Ti4InN (#63) by DFT (r2SCAN) -> heat of formation -0.80 eV/atom